Calculated properties

## Pb₆S₅Se(101̄0) slab (P3̄m1), film thickness 7.3 Å
GGA-PBEsol results
γ_surf: 0.4 J/m2